Calculations on tetragonal Ca₄AsPO in I4mm, tetragonal with r2SCAN meta-GGA yield a calculated minimum direct band gap of 1.84 eV.
With r2SCAN+U, we obtain for monoclinic CeB₄O₆(OH)₂Cl in Cc, monoclinic a calculated minimum direct band gap of 2.00 eV.
With r2SCAN meta-GGA, we obtain for triclinic BaRh₂(P₂O₇)₂ in P1̄, triclinic a calculated minimum direct band gap of 2.18 eV.
Calculations on monoclinic Zn₂O(SO₄) in C2/m, monoclinic with r2SCAN meta-GGA yield a calculated minimum direct band gap of 4.06 eV.
Calculations on tetragonal TlSn₂Br₅ in I4/mcm, tetragonal with r2SCAN+rVV10 yield a calculated minimum direct band gap of 2.71 eV and a bandgap calculated with spin–orbit coupling (SOC) of 2.45 eV.
Calculations on BaSi2As2 in P42mc with r2SCAN+rVV10 yield a calculated minimum direct band gap of 0.61 eV.
With r2SCAN+U, we obtain for monoclinic Ba₂VOF₆ in Cc, monoclinic a calculated minimum direct band gap of 1.77 eV.
Calculations on tetragonal BaLa₂PtO₅ in P4/mbm, tetragonal with r2SCAN meta-GGA yield a calculated minimum direct band gap of 3.04 eV and a bandgap calculated with spin–orbit coupling (SOC) of 2.57 eV.
Calculations on cubic Hg₃S₂F₂ in I2₁3, cubic with r2SCAN meta-GGA yield a calculated minimum direct band gap of 2.67 eV and a bandgap calculated with spin–orbit coupling (SOC) of 2.39 eV.
Calculations on trigonal barium manganese niobate in P3̄m1, trigonal with r2SCAN+U yield a calculated minimum direct band gap of 2.14 eV.
With r2SCAN meta-GGA, we obtain for hexagonal C3S in P6₃mc, hexagonal a calculated minimum direct band gap of 3.38 eV.
With r2SCAN+rVV10, we obtain for monoclinic Ba₂Cu₂HfSe₅ in C2/m, monoclinic a calculated minimum direct band gap of 0.44 eV and a bandgap calculated with spin–orbit coupling (SOC) of 0.18 eV.